Computed values

Q: What does revTPSS give for Pb2BiTaO6 (P4/mmm, tetragonal)?
A: The near-Fermi-level density of states (DOS, window half-width ≈ 0.2 eV) is 0.190 states/eV per atom.

Task: estimate the PBE result for YScV2O6 (P-3m1, trigonal) (spin-paired calculation).
Answer: near-Fermi-level density of states (DOS, window half-width ≈ 0.2 eV) 0.920 states/eV per atom and ΔE with respect to the FM-initialized state 316.9 meV per V atom